Relaxed structures from a DFT study of interstitial N at the C core of the basal 90° Shockley partial in SiC (P63mc)

They can include metastable forms and reference structures, such as a clean host or a free molecule. Learned potentials proposed many of the starting structures, and made any amorphous part.

The defect in the dipole's cell (C448NSi448, charge -1), relaxed in r2SCAN:
897
Lattice="19.5527 -20.1928 -1.5565 17.7566 20.1928 1.5522 0 0 12.3107" pbc="T T T"
Si 8.892 -2.364 -0.061
C 17.566 -17.965 -0.013
Si 19.357 -17.34 -0.008
C 19.448 -15.447 -0.008
Si 15.936 -14.793 -0.009
Si 21.238 -14.822 -0.008
C 15.969 -12.903 -0.01
C 21.281 -12.921 -0.011
Si 14.205 -12.27 -0.01
Si 19.511 -12.287 -0.01
Si 24.854 -12.316 -0.016
C 14.205 -10.398 -0.011
C 19.521 -10.396 -0.011
C 24.866 -10.404 -0.013
Si 12.43 -9.781 -0.01
Si 17.744 -9.764 -0.011
Si 23.086 -9.76 -0.011
Si 28.433 -9.772 -0.014
C 12.415 -7.91 -0.013
C 17.725 -7.873 -0.012
C 23.079 -7.849 -0.011
C 28.441 -7.839 -0.008
Si 8.888 -7.334 -0.024
Si 14.174 -7.273 -0.012
Si 19.494 -7.241 -0.012
Si 24.86 -7.204 -0.009
Si 30.233 -7.214 -0.016
C 8.891 -5.485 -0.039
C 14.136 -5.4 -0.011
C 19.444 -5.352 -0.012
C 24.833 -5.291 -0.005
C 30.258 -5.294 -0.02
Si 5.408 -4.803 -0.006
Si 10.64 -4.827 -0.025
Si 15.879 -4.742 -0.012
Si 21.208 -4.708 -0.013
Si 32.076 -4.694 -0.01
Si 26.62 -4.623 0.03
C 10.618 -2.972 -0.03
C 5.486 -2.918 0
C 15.785 -2.855 -0.009
C 21.098 -2.812 -0.017
C 32.155 -2.787 -0.015
Si 3.782 -2.236 0.022
Si 13.992 -2.241 -0.017
Si 19.277 -2.198 -0.014
Si 24.647 -2.117 0.009
Si 30.369 -2.11 -0.028
C 13.795 -0.361 0.009
C 19.075 -0.312 -0.013
C 35.991 -0.305 -0.002
C 26.567 -2.687 0.09
C 4.028 -0.346 0.078
Si 5.922 0.228 0.131
Si 27.171 0.539 0.369
Si 9.321 0.173 1.346
C 8.042 -3.06 1.447
Si 25.083 0.537 1.4
C 20.213 -17.979 1.533
Si 22.023 -17.359 1.536
C 22.111 -15.463 1.531
C 16.801 -15.431 1.529
Si 23.915 -14.852 1.525
Si 18.58 -14.807 1.53
C 13.325 -12.879 1.529
C 18.621 -12.912 1.529
C 23.951 -12.941 1.524
Si 16.855 -12.279 1.528
Si 22.178 -12.297 1.528
C 11.55 -10.405 1.529
C 16.861 -10.397 1.527
C 22.192 -10.397 1.528
C 27.54 -10.417 1.525
Si 9.775 -9.796 1.529
Si 15.085 -9.771 1.527
Si 20.41 -9.763 1.528
Si 25.762 -9.762 1.527
C 9.766 -7.933 1.522
C 15.067 -7.891 1.524
C 20.395 -7.864 1.527
C 25.763 -7.838 1.529
Si 11.529 -7.303 1.524
Si 16.828 -7.253 1.526
Si 22.171 -7.228 1.528
Si 27.549 -7.195 1.535
C 6.247 -5.46 1.532
C 11.504 -5.439 1.522
C 16.781 -5.371 1.525
C 22.125 -5.334 1.528
C 27.557 -5.274 1.546
Si 8.022 -4.886 1.496
Si 13.242 -4.771 1.522
Si 18.533 -4.725 1.525
Si 23.897 -4.679 1.531
Si 29.382 -4.661 1.533
C 13.162 -2.886 1.526
C 18.426 -2.833 1.525
C 23.784 -2.784 1.532
C 29.451 -2.763 1.533
Si 11.381 -2.285 1.512
Si 16.621 -2.214 1.526
Si 21.948 -2.176 1.527
Si 33.106 -2.176 1.528
C 11.125 -0.407 1.538
C 16.414 -0.329 1.541
C 21.707 -0.293 1.523
C 33.344 -0.282 1.501
Si 14.581 0.281 1.548
Si 19.908 0.329 1.529
Si 35.141 0.336 1.524
Si 29.92 0.394 1.525
C 8.959 2.075 1.457
C 14.395 2.177 1.536
C 19.735 2.222 1.533
C 24.914 2.389 1.548
Si 10.758 2.735 1.509
Si 16.16 2.818 1.533
Si 21.475 2.867 1.534
Si 31.853 2.896 1.545
C 10.688 4.646 1.529
C 5.243 4.692 1.543
C 16.074 4.711 1.536
C 21.402 4.752 1.542
C 31.918 4.782 1.545
Si 7.056 5.296 1.519
Si 12.47 5.302 1.532
Si 17.842 5.354 1.538
Si 28.426 5.463 1.549
C 7.076 7.221 1.531
C 12.444 7.218 1.538
C 17.802 7.251 1.541
C 23.122 7.288 1.548
C 28.427 7.328 1.545
Si 10.655 7.84 1.536
Si 16.014 7.865 1.54
Si 21.344 7.891 1.544
C 10.658 9.763 1.542
C 16.007 9.762 1.544
C 21.331 9.769 1.544
C 26.646 9.785 1.543
Si 14.228 10.395 1.543
Si 19.559 10.397 1.545
Si 24.87 10.394 1.545
C 14.249 12.304 1.548
C 19.571 12.288 1.548
C 24.869 12.262 1.543
Si 16.037 12.926 1.548
Si 21.347 12.903 1.548
C 2.875 -2.872 1.551
Si 6.358 -2.36 1.563
Si 27.66 -2.095 1.607
C 1.322 -0.318 1.555
Si 3.133 0.301 1.572
C 3.338 2.193 1.557
C 30.079 2.289 1.559
Si 5.173 2.788 1.555
Si 26.663 2.995 1.601
C 26.667 4.851 1.574
Si 23.151 5.408 1.55
Si 26.653 7.924 1.551
C 16.089 14.82 1.552
C 21.387 14.784 1.552
Si 17.885 15.447 1.555
C 17.991 17.343 1.562
Si 16.243 17.992 1.556
C 28.152 -0.24 1.738
C 6.709 -0.53 1.806
C 8.231 -0.541 2.607
C 8.879 -5.483 3.049
Si 8.793 -2.359 2.967
Si 24.689 -2.121 3.041
C 30.811 -0.251 3.016
C 24.421 -0.237 2.996
Si 22.565 0.361 3.042
Si 7.933 2.708 3
C 7.95 4.634 3.039
C 17.563 -17.965 3.067
Si 19.355 -17.341 3.071
C 19.446 -15.448 3.07
Si 15.947 -14.78 3.069
Si 21.236 -14.823 3.07
C 15.975 -12.895 3.068
C 21.28 -12.921 3.067
Si 14.208 -12.272 3.069
Si 19.51 -12.288 3.068
Si 24.855 -12.319 3.062
C 14.207 -10.4 3.067
C 19.521 -10.397 3.067
C 24.868 -10.405 3.066
Si 12.432 -9.785 3.065
Si 17.743 -9.766 3.066
Si 23.086 -9.761 3.067
Si 28.432 -9.771 3.067
C 12.418 -7.917 3.058
C 17.724 -7.875 3.065
C 23.079 -7.849 3.067
C 28.441 -7.839 3.075
Si 8.885 -7.335 3.062
Si 14.176 -7.277 3.06
Si 19.493 -7.242 3.065
Si 24.861 -7.205 3.068
Si 30.233 -7.214 3.076
C 14.138 -5.404 3.056
C 19.443 -5.354 3.065
C 24.836 -5.294 3.067
C 30.26 -5.295 3.085
Si 5.401 -4.817 3.082
Si 10.618 -4.82 3.052
Si 15.88 -4.743 3.061
Si 21.206 -4.71 3.065
Si 32.083 -4.702 3.076
Si 26.624 -4.626 3.075
C 5.473 -2.943 3.102
C 10.569 -2.933 3.054
C 15.782 -2.853 3.062
C 21.092 -2.818 3.064
C 32.175 -2.806 3.08
C 26.575 -2.692 3.078
Si 3.766 -2.248 3.093
Si 13.987 -2.245 3.063
Si 19.276 -2.199 3.063
Si 30.407 -2.115 3.071
C 13.72 -0.365 3.103
C 3.94 -0.349 3.119
C 19.067 -0.315 3.059
C 35.973 -0.304 3.072
Si 11.839 0.211 3.13
Si 0.469 0.322 3.087
Si 17.267 0.311 3.063
Si 32.552 0.36 3.053
C 6.051 2.129 3.084
C 11.671 2.115 3.076
C 17.084 2.205 3.068
C 22.362 2.248 3.075
C 32.703 2.255 3.078
C 27.526 2.379 3.147
Si 13.46 2.775 3.075
Si 18.834 2.844 3.069
Si 24.075 2.933 3.098
Si 34.477 2.872 3.078
Si 29.275 3.001 3.093
C 13.381 4.677 3.074
C 18.748 4.732 3.076
C 24.035 4.805 3.1
C 29.299 4.854 3.084
Si 9.759 5.264 3.064
Si 15.16 5.33 3.076
Si 20.505 5.376 3.08
Si 31.069 5.44 3.083
Si 25.785 5.45 3.107
C 9.758 7.198 3.075
C 15.124 7.236 3.079
C 20.467 7.265 3.082
C 25.773 7.317 3.093
Si 7.978 7.851 3.074
Si 13.333 7.851 3.079
Si 18.685 7.878 3.081
Si 23.997 7.91 3.087
Si 29.311 7.925 3.084
C 13.332 9.761 3.083
C 18.673 9.765 3.083
C 23.985 9.776 3.084
Si 11.552 10.409 3.082
Si 16.898 10.396 3.083
Si 22.212 10.393 3.084
C 11.566 12.336 3.086
C 16.916 12.295 3.086
C 22.214 12.271 3.086
Si 13.363 12.945 3.085
Si 18.697 12.917 3.088
Si 23.987 12.871 3.083
C 13.406 14.846 3.087
C 18.747 14.806 3.092
Si 20.533 15.428 3.093
Si 15.215 15.463 3.09
C 15.315 17.362 3.091
Si 18.898 17.978 3.1
Si 5.742 0.237 3.171
Si 27.873 0.566 3.442
Si 8.319 0.206 4.365
Si 29.964 0.542 4.473
C 8.782 2.076 4.531
C 20.214 -17.98 4.61
Si 22.022 -17.359 4.614
C 22.112 -15.464 4.608
C 16.8 -15.434 4.608
Si 23.915 -14.852 4.605
Si 18.58 -14.809 4.61
C 13.322 -12.886 4.608
C 18.621 -12.913 4.608
C 23.952 -12.942 4.602
Si 16.856 -12.279 4.608
Si 22.178 -12.298 4.606
C 11.551 -10.405 4.605
C 16.861 -10.397 4.606
C 22.192 -10.397 4.606
C 27.538 -10.421 4.603
Si 9.775 -9.8 4.607
Si 15.086 -9.771 4.604
Si 20.411 -9.762 4.605
Si 25.762 -9.763 4.605
C 9.767 -7.937 4.6
C 15.066 -7.89 4.601
C 20.397 -7.862 4.604
C 25.762 -7.837 4.608
Si 11.532 -7.315 4.593
Si 16.828 -7.254 4.602
Si 22.173 -7.226 4.605
Si 27.544 -7.186 4.614
C 6.253 -5.459 4.614
C 11.513 -5.455 4.582
C 16.781 -5.372 4.6
C 22.132 -5.329 4.604
C 27.535 -5.25 4.625
Si 8.02 -4.86 4.584
Si 13.257 -4.795 4.597
Si 18.534 -4.726 4.602
Si 23.908 -4.672 4.604
Si 29.337 -4.611 4.61
C 8.045 -3.005 4.552
C 2.864 -2.87 4.627
C 13.201 -2.922 4.596
C 18.427 -2.835 4.601
C 23.819 -2.769 4.595
C 29.335 -2.635 4.606
Si 11.434 -2.364 4.608
Si 6.363 -2.295 4.633
Si 16.627 -2.216 4.599
Si 21.961 -2.174 4.596
Si 33.118 -2.177 4.611
C 1.305 -0.318 4.63
C 16.436 -0.331 4.597
C 21.711 -0.293 4.57
C 33.346 -0.284 4.608
Si 3.104 0.303 4.646
Si 14.624 0.284 4.6
Si 19.911 0.328 4.587
Si 35.141 0.336 4.618
Si 25.124 0.387 4.597
C 3.339 2.193 4.633
C 14.413 2.179 4.603
C 19.732 2.221 4.606
C 24.961 2.286 4.63
C 30.137 2.392 4.622
Si 10.689 2.667 4.597
Si 5.18 2.792 4.63
Si 16.172 2.822 4.607
Si 21.47 2.867 4.611
Si 31.887 2.938 4.619
C 10.655 4.609 4.608
C 5.245 4.691 4.62
C 16.08 4.714 4.612
C 21.4 4.754 4.618
C 26.664 4.837 4.65
C 31.938 4.81 4.62
Si 7.061 5.282 4.601
Si 12.454 5.285 4.611
Si 17.845 5.356 4.615
Si 23.145 5.421 4.626
Si 28.426 5.452 4.632
C 7.079 7.213 4.611
C 12.436 7.209 4.615
C 17.803 7.252 4.619
C 23.119 7.296 4.626
C 28.427 7.32 4.625
Si 10.652 7.842 4.615
Si 16.015 7.866 4.618
Si 21.342 7.893 4.623
Si 26.654 7.922 4.629
C 10.657 9.764 4.62
C 16.008 9.763 4.621
C 21.329 9.769 4.623
C 26.646 9.782 4.622
Si 14.229 10.398 4.621
Si 19.557 10.397 4.623
Si 24.87 10.391 4.623
C 14.248 12.307 4.624
C 19.568 12.286 4.626
C 24.867 12.259 4.622
Si 16.037 12.926 4.625
Si 21.344 12.898 4.626
C 16.088 14.821 4.628
C 21.38 14.777 4.631
Si 17.883 15.448 4.63
C 17.986 17.345 4.634
Si 16.237 17.992 4.631
Si 27.382 -2.067 4.673
C 6.549 -0.403 4.727
Si 26.669 2.976 4.675
C 11.072 -0.538 4.761
C 26.897 -0.234 4.799
C 9.576 -0.55 5.459
Si 9.006 -2.348 5.989
C 17.568 -17.966 6.144
C 19.449 -15.45 6.148
Si 15.936 -14.793 6.146
Si 21.239 -14.825 6.149
C 15.969 -12.904 6.145
C 21.282 -12.923 6.146
Si 14.206 -12.271 6.145
Si 19.511 -12.288 6.146
Si 24.855 -12.322 6.142
C 14.207 -10.4 6.143
C 19.522 -10.397 6.144
C 24.867 -10.407 6.144
Si 12.432 -9.785 6.143
Si 17.744 -9.764 6.144
Si 23.086 -9.761 6.144
Si 28.433 -9.772 6.142
C 12.417 -7.915 6.138
C 17.725 -7.874 6.142
C 23.079 -7.85 6.145
C 28.442 -7.84 6.148
Si 8.886 -7.336 6.137
Si 14.177 -7.28 6.141
Si 19.494 -7.242 6.143
Si 24.86 -7.204 6.147
Si 30.233 -7.214 6.14
C 8.892 -5.484 6.12
C 14.142 -5.408 6.139
C 19.445 -5.353 6.141
C 30.258 -5.294 6.136
Si 10.656 -4.878 6.14
Si 5.4 -4.808 6.146
Si 15.886 -4.748 6.14
Si 21.208 -4.708 6.142
Si 32.076 -4.694 6.146
C 10.674 -3.054 6.138
C 15.798 -2.86 6.139
C 21.1 -2.813 6.137
C 32.156 -2.787 6.141
Si 14.014 -2.254 6.138
Si 19.281 -2.198 6.138
Si 30.37 -2.11 6.127
C 13.843 -0.368 6.136
C 19.086 -0.313 6.134
C 24.241 -0.262 6.1
C 30.633 -0.217 6.08
Si 17.276 0.31 6.138
Si 22.498 0.351 6.123
Si 32.486 0.371 6.126
C 11.704 2.112 6.124
C 17.086 2.204 6.145
C 22.352 2.247 6.147
Si 7.947 2.694 6.12
Si 13.477 2.787 6.137
Si 18.836 2.842 6.148
C 7.952 4.625 6.14
C 13.389 4.684 6.147
Si 9.759 5.264 6.147
Si 19.36 -17.343 6.151
C 24.833 -5.291 6.15
Si 26.62 -4.623 6.186
C 5.464 -2.92 6.153
C 26.567 -2.687 6.245
Si 3.752 -2.236 6.167
Si 24.647 -2.118 6.164
C 3.927 -0.34 6.191
C 35.986 -0.306 6.152
Si 12.045 0.214 6.158
Si 0.468 0.322 6.168
Si 5.732 0.266 6.203
C 6.054 2.143 6.184
C 32.691 2.256 6.157
C 27.515 2.356 6.226
Si 24.069 2.937 6.152
Si 29.267 2.95 6.176
Si 34.473 2.868 6.16
C 18.75 4.731 6.154
C 24.032 4.807 6.158
C 29.293 4.823 6.17
Si 15.165 5.334 6.15
Si 20.506 5.375 6.158
Si 25.785 5.448 6.182
Si 31.062 5.429 6.161
C 9.758 7.198 6.152
C 15.127 7.238 6.155
C 20.468 7.265 6.161
C 25.772 7.315 6.17
Si 7.978 7.847 6.153
Si 13.335 7.851 6.154
Si 18.686 7.878 6.159
Si 23.996 7.909 6.166
Si 29.311 7.927 6.161
C 13.334 9.759 6.158
C 18.673 9.766 6.162
C 23.985 9.776 6.163
Si 11.554 10.404 6.16
Si 16.898 10.396 6.161
Si 22.212 10.394 6.163
C 11.572 12.325 6.164
C 16.915 12.295 6.164
C 22.216 12.273 6.164
Si 13.366 12.942 6.165
Si 18.696 12.917 6.165
Si 23.991 12.871 6.163
C 13.412 14.843 6.169
C 18.744 14.806 6.169
Si 20.528 15.428 6.17
Si 15.218 15.462 6.169
C 15.323 17.361 6.172
Si 18.888 17.978 6.176
Si 27.171 0.539 6.525
Si 9.486 0.152 7.344
Si 8.042 -4.831 7.64
C 8.088 -2.949 7.582
Si 25.082 0.537 7.556
C 8.98 2.07 7.6
C 20.217 -17.981 7.694
Si 22.028 -17.364 7.7
C 22.113 -15.468 7.691
C 16.802 -15.432 7.685
Si 23.917 -14.858 7.686
Si 18.58 -14.808 7.685
C 13.326 -12.879 7.685
C 18.621 -12.912 7.684
C 23.951 -12.945 7.683
Si 16.856 -12.279 7.683
Si 22.178 -12.299 7.684
C 11.551 -10.404 7.685
C 16.861 -10.397 7.682
C 22.192 -10.398 7.683
C 27.54 -10.42 7.681
Si 9.774 -9.796 7.686
Si 15.086 -9.773 7.683
Si 20.41 -9.763 7.683
Si 25.763 -9.764 7.682
C 9.768 -7.932 7.678
C 15.067 -7.892 7.681
C 20.395 -7.864 7.682
C 25.763 -7.839 7.685
Si 11.538 -7.319 7.684
Si 16.829 -7.255 7.681
Si 22.171 -7.229 7.683
Si 27.549 -7.196 7.69
C 11.524 -5.467 7.683
C 6.264 -5.431 7.684
C 16.783 -5.373 7.68
C 22.125 -5.334 7.683
C 27.557 -5.274 7.702
Si 13.259 -4.785 7.679
Si 18.536 -4.727 7.68
Si 23.896 -4.679 7.687
Si 29.383 -4.661 7.689
C 2.868 -2.868 7.706
C 13.206 -2.905 7.678
C 18.434 -2.836 7.678
C 23.784 -2.784 7.688
C 29.452 -2.763 7.689
Si 6.34 -2.367 7.691
Si 11.442 -2.31 7.666
Si 16.633 -2.216 7.68
Si 21.947 -2.176 7.682
Si 33.107 -2.176 7.685
C 11.272 -0.44 7.664
C 1.301 -0.318 7.711
C 16.451 -0.331 7.676
C 21.706 -0.293 7.679
C 33.346 -0.282 7.658
Si 3.097 0.305 7.726
Si 14.642 0.282 7.686
Si 19.907 0.327 7.684
Si 35.144 0.335 7.683
Si 29.92 0.394 7.68
C 3.331 2.193 7.713
C 14.408 2.178 7.679
C 19.734 2.221 7.688
C 30.079 2.289 7.714
C 24.913 2.389 7.704
Si 10.774 2.735 7.671
Si 5.166 2.794 7.711
Si 16.168 2.821 7.685
Si 21.475 2.866 7.69
Si 31.853 2.895 7.701
C 10.692 4.647 7.681
C 5.242 4.693 7.701
C 16.079 4.714 7.69
C 21.402 4.752 7.698
C 31.918 4.781 7.7
C 26.666 4.851 7.729
Si 7.06 5.279 7.683
Si 12.474 5.304 7.689
Si 17.844 5.355 7.693
Si 23.15 5.408 7.706
Si 28.426 5.463 7.705
C 7.079 7.21 7.692
C 12.445 7.219 7.693
C 17.803 7.252 7.697
C 23.122 7.288 7.705
C 28.427 7.328 7.7
Si 10.654 7.839 7.693
Si 16.015 7.867 7.696
Si 21.345 7.891 7.701
Si 26.653 7.923 7.707
C 10.658 9.762 7.698
C 16.008 9.763 7.699
C 21.331 9.77 7.702
C 26.645 9.783 7.7
Si 14.228 10.396 7.699
Si 19.558 10.397 7.701
Si 24.87 10.393 7.702
C 14.249 12.304 7.703
C 19.57 12.288 7.704
C 24.868 12.261 7.701
Si 16.037 12.926 7.704
Si 21.346 12.902 7.703
C 16.088 14.821 7.708
C 21.382 14.784 7.707
Si 17.883 15.448 7.71
C 17.987 17.344 7.716
Si 16.24 17.992 7.711
Si 27.66 -2.095 7.762
C 6.43 -0.442 7.787
Si 26.663 2.995 7.756
C 7.832 -0.357 7.918
C 28.152 -0.24 7.893
C 8.738 -0.529 9.031
C 17.564 -17.965 9.224
Si 19.356 -17.341 9.229
C 19.446 -15.448 9.226
Si 15.946 -14.779 9.224
Si 21.237 -14.824 9.226
C 15.976 -12.895 9.224
C 21.28 -12.922 9.223
Si 14.208 -12.272 9.225
Si 19.51 -12.288 9.223
Si 24.857 -12.322 9.218
C 14.208 -10.401 9.223
C 19.521 -10.397 9.223
C 24.869 -10.407 9.221
Si 12.434 -9.786 9.224
Si 17.743 -9.765 9.222
Si 23.087 -9.762 9.222
Si 28.434 -9.771 9.221
C 12.421 -7.919 9.222
C 17.724 -7.875 9.221
C 23.079 -7.85 9.222
C 28.441 -7.839 9.23
Si 8.887 -7.318 9.212
Si 14.178 -7.277 9.22
Si 19.492 -7.242 9.221
Si 24.861 -7.205 9.223
Si 30.233 -7.214 9.232
C 8.888 -5.455 9.196
C 14.144 -5.406 9.217
C 19.443 -5.354 9.221
C 24.835 -5.294 9.223
C 30.26 -5.295 9.24
Si 5.408 -4.803 9.233
Si 10.649 -4.829 9.211
Si 15.885 -4.744 9.219
Si 21.206 -4.71 9.221
Si 32.083 -4.702 9.231
Si 26.623 -4.626 9.23
C 10.643 -2.971 9.202
C 5.482 -2.92 9.244
C 15.799 -2.857 9.218
C 21.092 -2.818 9.22
C 32.175 -2.806 9.236
C 26.575 -2.692 9.233
Si 8.922 -2.369 9.159
Si 3.76 -2.24 9.248
Si 14.011 -2.239 9.223
Si 19.276 -2.2 9.221
Si 24.688 -2.122 9.197
Si 30.407 -2.115 9.226
C 13.826 -0.359 9.21
C 19.066 -0.316 9.218
C 30.812 -0.251 9.171
C 35.978 -0.304 9.235
C 24.419 -0.238 9.152
Si 17.266 0.308 9.224
Si 22.562 0.36 9.199
Si 32.553 0.36 9.209
C 6.051 2.124 9.234
C 11.7 2.117 9.211
C 17.082 2.203 9.224
C 22.36 2.248 9.232
C 32.703 2.255 9.233
Si 7.961 2.651 9.175
Si 13.471 2.777 9.224
Si 18.832 2.842 9.226
Si 34.477 2.871 9.234
Si 29.274 3.002 9.249
C 7.96 4.598 9.205
C 13.39 4.68 9.226
C 18.748 4.731 9.231
C 29.299 4.854 9.239
Si 9.765 5.251 9.223
Si 15.164 5.332 9.231
Si 20.505 5.376 9.236
Si 31.069 5.44 9.238
C 9.758 7.191 9.231
C 15.127 7.237 9.234
C 20.467 7.265 9.239
C 25.772 7.317 9.249
Si 7.981 7.847 9.23
Si 13.334 7.85 9.235
Si 18.686 7.879 9.237
Si 23.997 7.911 9.244
Si 29.311 7.926 9.24
C 13.332 9.76 9.238
C 18.674 9.767 9.239
C 23.986 9.778 9.241
Si 11.552 10.409 9.237
Si 16.898 10.397 9.239
Si 22.215 10.399 9.24
C 11.567 12.336 9.241
C 16.917 12.296 9.242
C 22.221 12.282 9.242
Si 13.363 12.945 9.241
Si 18.697 12.918 9.243
Si 23.997 12.887 9.238
C 13.406 14.846 9.243
C 18.746 14.808 9.248
Si 20.531 15.431 9.248
Si 15.215 15.463 9.246
C 15.316 17.362 9.248
C 3.905 -0.345 9.276
Si 11.963 0.206 9.253
Si 0.477 0.32 9.256
Si 5.686 0.254 9.339
C 27.525 2.38 9.303
Si 24.074 2.932 9.254
C 24.034 4.805 9.256
Si 25.785 5.45 9.263
Si 18.889 17.979 9.257
Si 27.873 0.566 9.597
Si 29.963 0.542 10.628
C 9.768 -7.931 10.749
Si 8.03 -4.842 10.739
C 8.068 -2.977 10.708
Si 11.429 -2.258 10.747
C 11.266 -0.466 10.749
C 21.706 -0.293 10.729
Si 8.427 0.125 10.725
Si 19.904 0.327 10.748
C 8.817 2.014 10.739
Si 10.709 2.63 10.748
C 20.216 -17.978 10.767
Si 22.026 -17.36 10.773
C 22.112 -15.464 10.764
C 16.799 -15.433 10.763
Si 23.917 -14.855 10.76
Si 18.579 -14.808 10.765
C 13.322 -12.885 10.764
C 18.621 -12.912 10.763
C 23.952 -12.943 10.757
Si 16.855 -12.278 10.763
Si 22.178 -12.298 10.76
C 11.55 -10.403 10.762
C 16.86 -10.396 10.762
C 22.192 -10.397 10.761
C 27.539 -10.42 10.757
Si 9.775 -9.795 10.76
Si 15.085 -9.769 10.762
Si 20.411 -9.762 10.761
Si 25.762 -9.762 10.76
C 15.066 -7.888 10.76
C 20.397 -7.862 10.76
C 25.762 -7.837 10.763
Si 11.534 -7.306 10.756
Si 16.828 -7.253 10.76
Si 22.173 -7.226 10.761
Si 27.545 -7.186 10.769
C 6.261 -5.444 10.764
C 11.517 -5.447 10.751
C 16.78 -5.371 10.76
C 22.132 -5.328 10.76
C 27.535 -5.25 10.78
Si 13.258 -4.776 10.755
Si 18.533 -4.726 10.76
Si 23.908 -4.672 10.76
Si 29.337 -4.611 10.765
C 2.877 -2.865 10.789
C 13.197 -2.912 10.754
C 18.427 -2.835 10.761
C 23.817 -2.768 10.751
C 29.334 -2.635 10.761
Si 6.374 -2.275 10.778
Si 16.625 -2.216 10.762
Si 21.959 -2.174 10.753
Si 33.118 -2.177 10.767
Si 27.381 -2.067 10.828
C 6.554 -0.389 10.821
C 1.327 -0.318 10.805
C 16.433 -0.332 10.766
C 33.347 -0.284 10.765
Si 3.142 0.298 10.837
Si 14.613 0.277 10.766
Si 35.143 0.337 10.777
Si 25.123 0.387 10.752
C 3.353 2.187 10.799
C 14.409 2.177 10.763
C 19.729 2.221 10.764
C 24.961 2.286 10.785
C 30.137 2.392 10.777
Si 5.197 2.774 10.799
Si 16.167 2.819 10.764
Si 21.468 2.866 10.767
Si 31.887 2.939 10.774
Si 26.669 2.977 10.83
C 10.661 4.593 10.76
C 5.252 4.68 10.781
C 16.08 4.712 10.768
C 21.399 4.753 10.774
C 26.664 4.838 10.805
C 31.938 4.811 10.776
Si 7.068 5.272 10.755
Si 12.455 5.278 10.764
Si 17.844 5.355 10.771
Si 23.144 5.421 10.782
Si 28.426 5.453 10.788
C 7.081 7.206 10.765
C 12.437 7.205 10.77
C 17.803 7.252 10.775
C 23.118 7.296 10.781
C 28.427 7.321 10.781
Si 10.653 7.839 10.769
Si 16.016 7.867 10.774
Si 21.342 7.895 10.778
Si 26.653 7.923 10.785
C 10.658 9.762 10.774
C 16.008 9.763 10.777
C 21.33 9.773 10.778
C 26.645 9.784 10.777
Si 14.229 10.398 10.776
Si 19.558 10.399 10.778
Si 24.872 10.397 10.778
C 14.249 12.307 10.779
C 19.572 12.29 10.781
C 24.871 12.269 10.776
Si 16.037 12.927 10.781
Si 21.348 12.905 10.782
C 16.089 14.822 10.784
C 21.386 14.787 10.785
Si 17.884 15.449 10.788
C 17.989 17.347 10.795
Si 16.239 17.992 10.79
C 26.897 -0.234 10.954
N 8.833 -0.628 12.216
C 30.632 -0.217 12.235
C 24.241 -0.262 12.256
Si 11.948 0.212 12.261
Si 0.477 0.322 12.329
Si 17.257 0.309 12.306
Si 22.498 0.351 12.278
Si 32.484 0.371 12.281
C 11.699 2.12 12.291
C 17.079 2.203 12.306
C 22.352 2.247 12.302
C 32.69 2.257 12.312
Si 7.955 2.703 12.285
Si 13.469 2.779 12.296
Si 18.831 2.84 12.306
Si 24.069 2.937 12.307
Si 34.472 2.869 12.315
Si 29.267 2.95 12.331
C 7.959 4.629 12.296
C 13.388 4.681 12.304
C 18.748 4.73 12.31
C 24.032 4.807 12.313
C 29.293 4.823 12.325
Si 9.766 5.26 12.296
Si 15.162 5.332 12.305
Si 20.505 5.374 12.313
Si 25.784 5.448 12.337
Si 31.062 5.429 12.316
C 9.76 7.196 12.306
C 15.127 7.236 12.31
C 20.467 7.265 12.316
C 25.772 7.316 12.325
Si 7.98 7.848 12.305
Si 13.334 7.849 12.308
Si 18.685 7.878 12.314
Si 23.997 7.911 12.32
Si 29.311 7.928 12.317
C 13.334 9.758 12.313
C 18.673 9.766 12.316
C 23.986 9.778 12.317
Si 11.555 10.404 12.314
Si 16.898 10.397 12.316
Si 22.214 10.398 12.317
C 11.572 12.325 12.319
C 16.917 12.296 12.319
C 22.22 12.278 12.319
Si 13.366 12.942 12.32
Si 18.698 12.919 12.321
Si 23.995 12.881 12.317
C 13.412 14.843 12.324
C 18.748 14.808 12.325
Si 20.534 15.433 12.328
Si 15.218 15.462 12.325
C 15.323 17.361 12.329
Si 18.898 17.979 12.339
C 6.091 2.131 12.356
C 27.515 2.356 12.381
